Computed values

1. Cd2BO3F (space group R-3c, no. 167): hybrid DFT (HSE06) ΔHf -1.9 eV atom⁻¹
2. UMo4C4 (space group I4/m, no. 87): hybrid DFT (HSE06) ΔHf -0.2 eV atom⁻¹